{"compound": "Tl2PdCl3Br", "space_group": "Amm2", "system": "ε_[001] = +1.6%, uniaxial", "method": "PBEsol", "static dielectric constant ε0": 13.2}
{"compound": "GaAl2N3", "space_group": "I-4m2", "method": "PBEsol", "static dielectric constant ε0": 9.0}